We ran DFT (r2SCAN) on the (011) facet of NiTh₂La (Pnma, #62) and found that its adsorption energy of whole CH4 in r2SCAN is -0.18 eV.